{"compound": "Y3PtAgAuIn3", "space_group": "P-6, no. 174", "method": "r2SCAN", "Y 4d orbital occupancy per atom": 2.1, "barycentre of the filled part of the Y 4d band referenced to the Fermi energy [eV]": -2.46, "Pt 5d orbital occupancy per atom": 9.0, "barycentre of the filled part of the Pt 5d band referenced to the Fermi energy [eV]": -3.51, "Ag 4d orbital occupancy per atom": 9.7, "barycentre of the filled part of the Ag 4d band referenced to the Fermi energy [eV]": -5.61}
{"compound": "Ca4PSe2Br", "space_group": "P2/m", "method": "r2SCAN+rVV10 shifted to the HSE06 gap", "refractive index in the long-wavelength limit": 2.33, "high-frequency relative permittivity": 5.45, "index of refraction at 589 nm": 2.53, "birefringence Δn at long wavelengths": 0.045, "birefringence (λ = 589 nm)": 0.092, "direct absorption onset at α = 1 μm⁻¹ [eV]": 1.88}
{"compound": "La2MgIn2", "space_group": "P4/mbm, no. 127", "method": "r2SCAN", "incompressibility [GPa]": 47}
{"compound": "YMgGa", "space_group": "P63/mmc", "method": "r2SCAN", "product of resistivity and electron mean free path along the least favourable axis [×10⁻¹⁶ Ω m²]": 45.1}
{"compound": "CaTaIr2Al", "space_group": "I-4m2, no. 119", "method": "r2SCAN", "dip position in the reflection spectrum [nm]": 500, "minimum reflectance of the dip [%]": 43}
{"compound": "Gd3U2O10", "space_group": "Cm, no. 8", "method": "r2SCAN+U", "b-axis hole mass mh,b [m_e]": 7.6}
{"compound": "Ca2Ag4InGa3", "space_group": "P-4m2", "method": "r2SCAN", "real dielectric function ε1(633 nm)": -17, "imaginary part of the dielectric function at 633 nm": 12}
{"compound": "LaPdCuGe2", "space_group": "P4/nmm", "method": "r2SCAN", "ε2^inter(0.5 eV)": 58, "ε2^inter(0.75 eV)": 31, "ε2^inter(1 eV)": 24, "ε2^inter(1.25 eV)": 16, "ε2^inter(1.5 eV)": 13, "ε2^inter(2 eV)": 14}
{"compound": "HfN (hafnium(III) nitride)", "space_group": "P63/mmc, no. 194", "method": "r2SCAN", "Hf 5d orbital occupancy per atom": 2.4, "barycentre of the filled part of the Hf 5d band referenced to the Fermi energy [eV]": -4.56, "N 2p orbital occupancy per atom": 4.1, "barycentre of the filled part of the N 2p band referenced to the Fermi energy [eV]": -5.70}
{"compound": "Rb2CdI2Cl2", "space_group": "I4/mmm, no. 139", "method": "r2SCAN+rVV10", "cell volume per atom [A^3/atom]": 35}
{"compound": "BaMg2Zn2Ge2", "space_group": "R-3m, no. 166", "method": "r2SCAN", "⟨V_Bader⟩(Ba) [Å^3]": 29.6, "⟨V_Bader⟩(Mg) [Å^3]": 6.4, "⟨V_Bader⟩(Zn) [Å^3]": 21.6, "⟨V_Bader⟩(Ge) [Å^3]": 33.5}
{"compound": "Ga2ZrBr4Cl2", "space_group": "C2/m", "method": "r2SCAN+rVV10", "cell volume per atom [A^3/atom]": 30}
{"compound": "K2Cu2HgBr6", "space_group": "C2/m, no. 12", "method": "HSE06", "calculated bandgap energy [eV]": 1.3}
{"compound": "Sr2Ir3AgSn4", "space_group": "P-4m2, no. 115", "method": "r2SCAN", "Sn 5p orbital occupancy per atom": 2.9, "barycentre of the filled part of the Sn 5p band referenced to the Fermi energy [eV]": -3.22}
{"compound": "C14H16MnN2O6", "space_group": "P21/c, no. 14", "method": "r2SCAN+rVV10 shifted to the HSE06 gap", "direct absorption onset at α = 1 μm⁻¹ [eV]": 3.38, "calculated absorption onset relative to the band gap [eV]": 0.09, "direct absorption onset at α = 10 μm⁻¹ [eV]": 5.45, "linear absorption coefficient (direct transitions, 589 nm) [per μm]": 0.00, "η_max of an ideal 0.5 μm thick solar cell (direct transitions only) [%]": 1.6}
{"compound": "Tb2Co(SO4)2(TeO3)2", "space_group": "P-1, no. 2", "method": "r2SCAN+U", "NV (300 K) [cm^-3]": 4.7e+20, "ΔE to next VB (same spin) [eV]": 0.07, "energy spacing ΔE between the α- and β-spin valence-band tops [eV]": 0.05}